Calculated properties

| Compound | System | Method | Magnetic moment of the Mn solute [μB] |
|---|---|---|---|
| Mn-decorated Σ3(112)/[11̄0] STGB in fcc-Ir | occupying Ir lattice sites, 1.38 solutes per nm² | LDA | 2.36 |